Calculated properties

Task: estimate the DFT-r2SCAN result for the F_O defect in a-In-Zn-O (In/Zn = 1/5) (Q = +1, fluoride ion, CN = 3, r(Zn–F) = 2.05 Å, r(In–F) = 2.29/2.33 Å) (remark: a learned potential made the glass).
Answer: highest local vibrational mode frequency of the defect (harmonic, frozen host) 365 1/cm and Bader charge q_Bader of that F -0.81 e

Q: What does PBEsol + non-self-consistent spin-orbit coupling on rescaled r²SCAN geometries give for an isolated [100] wire in vacuum, 1 nm in diameter, of Ir (space group Fm-3m) (longitudinal transport at 300 K, 21 atoms per period) (remark: not checked against measurements)?
A: The ballistic conductance G with a rigid -0.2 eV shift of the Fermi level is 9.16 G₀, the ballistic conductance G with a rigid -0.1 eV shift of the Fermi level is 8.34 G₀, the ballistic conductance G with a rigid +0.1 eV shift of the Fermi level is 6.22 G₀ and the ballistic conductance G with a rigid +0.2 eV shift of the Fermi level is 6.43 G₀.

Q: What does optB88-vdW//rev-vdW-DF2 give for the H-transfer step from adsorbed CH3CH(CH3)CH2C(CH3)CH3 to the Ru(10-15) surface, CH3CH(CH3)CH2C(CH3)CH3* → CH3CH(CH3)CHC(CH3)CH3* + H* (remark: the same calculation in rev-vdW-DF2 missed its lab check)?
A: The activation energy from the adsorbed reactant is 0.09 eV.

Task: estimate the PBEsol + Boltzmann transport with a constant relaxation time result for Zr5CuSb3 (space group P6_3/mcm) (DFT-r2SCAN optimised crystal structure) (remark: the same calculation in r2SCAN missed its lab check on Hall coefficients for a constant mean free path; so anisotropic that a polycrystal's value can lie far from the mean).
Answer: weak-field ordinary Hall coefficient at 295 K with the magnetic field along the a axis 4.30 ×10⁻¹⁰ m³/C, normal Hall coefficient at 295 K in a weak magnetic field parallel to c (negative for n-type conduction) -17.3 ×10⁻¹⁰ m³/C and ordinary RH at 295 K (low-field limit, directional average, negative if electron-like) -2.90 ×10⁻¹⁰ m³/C

Task: estimate the DFT-r2SCAN result for a Si dangling bond (backed by three Si, a centre of the Pb family) near the interface of Si4O5N2 on Si(001) (0.9 Å into the Si from interface 1, total charge 0, reaction: Si• + H2 → Si-H + H) (remark: one path at one site in one model; the released atom ends up bonded, not free; the same calculation in HSE06 missed its lab check).
Answer: energy of the transition state with respect to the neutral dangling bond plus free H2 0.86 eV, ΔEFS vs. DB⁰ + H2(g) 0.55 eV and total-energy change from separated reactants to separated products 1.47 eV

Q: What does HSE06//r²SCAN+rVV10 give for initially bare α-Al2O3(0001), after adsorbing 10.2 HF per nm² (1.37 nm² cell) (remark: a rebuilt layer, which a real surface needn't reach)?
A: The HOMO level of the slab's upper half relative to vacuum is -8.54 eV and the conduction band minimum of the slab's upper half relative to vacuum is -1.74 eV.

Q: What does PBEsol ΔSCF on r²SCAN+rVV10 geometries give for a C atom (in C3H6O2; bonded to 2 H and 2 C) of reacted EtCOOH (inserted into a surface Si-Si bond) on silicon (100) surface in the 2×1 reconstruction with one chlorine atom bonded to each dimer atom (at a coverage of 0.85/nm²) (remark: other products may be lower)?
A: The binding energy Eb of the carbon 1s level with respect to the vacuum level of the surface without adsorbates (calibrated to one measured line) is 290.19 eV.

Task: estimate the DFT-r2SCAN result for a Ga atom (bonded to 4 O; 2.35 Å from the defect) at interstitial H (charge +1; as a hydroxyl; nearest metals Ga at 2.4 Å, In at 2.6 Å, In at 2.9 Å, In at 3.1 Å and In at 3.3 Å) in amorphous 10:1:1 indium-gallium-zinc oxide (remark: not checked against measurements; a learned potential made the glass; includes a lasting rearrangement of the glass; without the cell's charged background, about 0.2 eV higher per unit of positive charge; with the core hole its sign may differ).
Answer: initial-state gallium 1s core-electron binding energy minus its mean value in the film without defects -0.14 eV and initial-state ΔBE(Ga 1s) vs. the same atom without the defect -0.03 eV

Task: estimate the DFT-r2SCAN result for an H atom (neighbours Zn at 1.74 Å (which has 3 O), In at 1.90 Å (4 O); nearest O at 2.90 and 2.92 Å) at an O vacancy holding two H (charge +2; as one H on metal and a hydroxyl; the missing O was bonded to 2 In and 2 Zn; nearest metals Zn at 1.8 Å, In at 2.1 Å, In at 2.4 Å, Zn at 3.0 Å and Ga at 3.4 Å) in amorphous 1:1:2 indium-gallium-zinc oxide (remark: such values missed their lab check, which had only other elements; a learned potential made the glass).
Answer: ²H QCC (C_Q) 0.046 MHz and quadrupolar asymmetry 0.59

Task: estimate the HSE06 on r²SCAN geometries result for an O atom (neighbours Ga at 1.86 Å (which has 4 O), Zn at 1.91 Å (3 O), Ga at 2.05 Å (5 O); 2.7 Å from the defect) at interstitial H (charge 0; as H on metal; nearest metals Zn at 1.6 Å, Ga at 3.5 Å, Ga at 4.1 Å, Ga at 4.2 Å and In at 4.4 Å) in amorphous InGaZnO4 of low density (4.75 g/cm³) (remark: a learned potential made the glass; this form is never the stable one in HSE06).
Answer: s contribution to the local spin moment in the PAW sphere 0.006 electrons and l = 1 projected spin population in the atom's PAW augmentation sphere 0.139 electrons

Q: What does HSE06 on r²SCAN+rVV10 geometries give for calcium-doped o-HfO2 (Pbcn), dopant content 3.12% of cation sites, compensating oxygen-vacancy content 1.56% of oxygen sites (coherent with the (111) plane of the polar phase at +3% biaxial strain, in its own most stable orientation, one SQS supercell (Hf31CaO63)) (remark: not checked against measurements)?
A: The energy of the highest filled state with respect to the polar Pca2_1 film's, with the anions as the alignment reference is -0.21 eV and the conduction-band offset relative to the polar Pca21 film (anion-aligned) is -0.05 eV.

Q: What does CCSD(T)//PBE0-D3(BJ) give for the gas-phase reaction TiCl3(NEtMe) → TiCl2(NEtMe) + Cl?
A: The DH_298 (bond dissociation enthalpy) is 409.1 kJ mol⁻¹.